Ba5Hf3C2O10 in Pmma; r2SCAN; computed energy band gap: 2.77 eV
Ga2Te3 in No. 86; HSE06; computed energy band gap: 1.38 eV; vs expt.: Ga2Te3 (defect zincblende, F-43m): band gap 1.35 eV
CsLiO in No. 64; r²SCAN+rVV10; computed energy band gap: 2.88 eV
Ca2OSe in No. 47; r2SCAN; computed energy band gap: 2.12 eV